Computed values

r2SCAN gives Ti2MoNi [No. 123] a nearest-neighbour Ti–Ni distance of 2.66 Å and a nearest-neighbour Ti–Mo distance of 2.67 Å.

r2SCAN+rVV10 predicts that C10H10CaO8S2 [No. 2] has a nearest-neighbour H–O distance of 0.97 Å, a nearest-neighbour H–C distance of 1.08 Å, a shortest C–C distance of 1.37 Å, a nearest-neighbour O–S distance of 1.45 Å and a nearest-neighbour Ca–O distance of 2.30 Å.

r2SCAN gives triplite-type Cd2(PO4)F a nearest-neighbour P–O distance of 1.54 Å, a nearest-neighbour Cd–O distance of 2.22 Å and a nearest-neighbour Cd–F distance of 2.28 Å.

r2SCAN predicts that Cs2RbTlF6 [No. 225] has a nearest-neighbour Tl–F distance of 2.16 Å, a nearest-neighbour Rb–F distance of 2.64 Å and a nearest-neighbour Cs–F distance of 3.40 Å.

r2SCAN+rVV10 predicts that Rb2PtAs [Cmcm] has a nearest-neighbour Pt–As distance of 2.43 Å and a nearest-neighbour Rb–As distance of 3.45 Å.

r2SCAN predicts that NiAuAl2 [P4/mmm] has a nearest-neighbour Ni–Al distance of 2.50 Å and a nearest-neighbour Au–Al distance of 2.75 Å.

r2SCAN predicts that ZrNb2Sn [Cmcm] has a shortest Nb–Nb distance of 2.83 Å, a nearest-neighbour Nb–Sn distance of 2.88 Å and a nearest-neighbour Zr–Sn distance of 2.92 Å.

r2SCAN predicts that Sr2IrZn3Ge4 [No. 115] has a nearest-neighbour Ir–Ge distance of 2.53 Å, a nearest-neighbour Zn–Ge distance of 2.53 Å and a nearest-neighbour Sr–Zn distance of 3.32 Å.

r2SCAN+rVV10 predicts that CoPd5Se12 [No. 12] has a nearest-neighbour Co–Se distance of 2.38 Å and a nearest-neighbour Pd–Se distance of 2.50 Å.

r2SCAN predicts that Li3TiF8 [No. 63] has a nearest-neighbour Ti–F distance of 1.84 Å and a nearest-neighbour Li–F distance of 1.87 Å.

r2SCAN predicts that LaCrMnC2 [No. 119] has a nearest-neighbour Cr–C distance of 2.03 Å, a nearest-neighbour Mn–C distance of 2.03 Å and a nearest-neighbour La–C distance of 2.97 Å.

r2SCAN predicts that V6RuSi [No. 200] has a shortest V–V distance of 2.35 Å, a nearest-neighbour V–Ru distance of 2.63 Å and a nearest-neighbour V–Si distance of 2.63 Å.

r2SCAN predicts that Sr6PdAu5 [Cmmm] has a nearest-neighbour Sr–Au distance of 3.25 Å and a nearest-neighbour Sr–Pd distance of 3.26 Å.

r2SCAN predicts that CoPdAl2 [No. 123] has a nearest-neighbour Co–Al distance of 2.48 Å and a nearest-neighbour Pd–Al distance of 2.64 Å.

r2SCAN predicts that RhPtGaAl [No. 99] has a nearest-neighbour Rh–Ga distance of 2.61 Å, a nearest-neighbour Rh–Al distance of 2.62 Å and a nearest-neighbour Pt–Al distance of 2.64 Å.

r2SCAN+rVV10 gives copper monoselenide [No. 63] a nearest-neighbour Cu–Se distance of 2.29 Å.

r2SCAN predicts that Ba3CaPt2O9 [No. 164] has a nearest-neighbour Pt–O distance of 1.93 Å, a nearest-neighbour Ca–O distance of 2.23 Å and a nearest-neighbour Ba–O distance of 2.90 Å.

r2SCAN+rVV10 gives zinc indium selenide [No. 111] a nearest-neighbour Zn–Se distance of 2.47 Å and a nearest-neighbour In–Se distance of 2.60 Å.

r2SCAN predicts that Sc4Zr2Ge3C3 [No. 15] has a nearest-neighbour Zr–C distance of 2.24 Å, a nearest-neighbour Sc–C distance of 2.29 Å and a shortest Ge–Ge distance of 2.80 Å.

r2SCAN+rVV10 predicts that NaLi2LaBr6 [No. 146] has a nearest-neighbour Li–Br distance of 2.67 Å, a nearest-neighbour Na–Br distance of 2.89 Å and a nearest-neighbour La–Br distance of 2.93 Å.

r2SCAN predicts that Hf2Ti4In2C [No. 71] has a nearest-neighbour Ti–C distance of 2.11 Å, a nearest-neighbour Hf–C distance of 2.26 Å and a nearest-neighbour Ti–In distance of 3.00 Å.

r2SCAN+rVV10 gives C17H19ClN2O3 [No. 5] a nearest-neighbour H–O distance of 0.98 Å, a nearest-neighbour C–H distance of 1.08 Å, a nearest-neighbour C–N distance of 1.34 Å, a shortest C–C distance of 1.35 Å, a nearest-neighbour C–O distance of 1.35 Å and a nearest-neighbour H–Cl distance of 2.13 Å.

r2SCAN predicts that Hf2ZrBi [No. 11] has a nearest-neighbour Zr–Bi distance of 2.98 Å and a shortest Hf–Hf distance of 3.01 Å.

r2SCAN predicts that Ir2TaIn [No. 123] has a nearest-neighbour Ir–Ta distance of 2.75 Å and a nearest-neighbour Ir–In distance of 2.87 Å.

r2SCAN gives Ba4Zn3Al [No. 25] a shortest Zn–Zn distance of 2.48 Å, a nearest-neighbour Zn–Al distance of 2.50 Å and a nearest-neighbour Ba–Zn distance of 3.39 Å.

r2SCAN+U gives AgCuPdF6 [No. 102] a nearest-neighbour Cu–F distance of 1.90 Å, a nearest-neighbour Pd–F distance of 2.02 Å and a nearest-neighbour Ag–F distance of 2.15 Å.

r2SCAN+rVV10 predicts that BaSrAuBi [No. 216] has a nearest-neighbour Ba–Au distance of 3.51 Å, a nearest-neighbour Ba–Bi distance of 3.51 Å and a nearest-neighbour Sr–Au distance of 3.51 Å.

r2SCAN gives BaMgAgZn2 [Imm2] a shortest Zn–Zn distance of 2.69 Å, a nearest-neighbour Mg–Zn distance of 2.75 Å, a nearest-neighbour Mg–Ag distance of 2.76 Å and a nearest-neighbour Ba–Ag distance of 3.45 Å.

r2SCAN gives V5GaB2 [I4/mcm] a shortest B–B distance of 1.90 Å, a nearest-neighbour V–B distance of 2.22 Å and a nearest-neighbour V–Ga distance of 2.50 Å.

r2SCAN predicts that Ba2Ga(OH)7 [No. 15] has a nearest-neighbour O–H distance of 0.96 Å, a nearest-neighbour Ga–O distance of 1.93 Å and a nearest-neighbour Ba–O distance of 2.65 Å.

r2SCAN predicts that CaMgNi [No. 62] has a nearest-neighbour Mg–Ni distance of 2.68 Å and a nearest-neighbour Ca–Ni distance of 3.01 Å.

r2SCAN gives AcAg2BSe4 [No. 23] a nearest-neighbour B–Se distance of 2.07 Å, a nearest-neighbour Ag–Se distance of 2.61 Å and a nearest-neighbour Ac–Se distance of 3.22 Å.